SiH2CH3(a) → SiHCH3(a) + H(a) on the (110) face of CsCl-prototype RuSi terminated by both Ru and Si by RPBE//rev-vdW-DF2 (remark: not checked against measurements) => reaction energy (each species adsorbed separately) 0.30 eV
Bi-substituted SiGe (F-43m, Si-site dopant fraction 6.25%, dopant concentration 1.5×10²¹ cm⁻³), atomically ordered alloy, neutral dopants on a regular lattice, r2SCAN cell of the dopant-free crystal, SOC off by TASK on r2SCAN geometries (remark: not checked against measurements; the band is ill-defined at some k-points; the sampled k-points may miss some valleys) => Fermi level above the conduction band edge 0.365 eV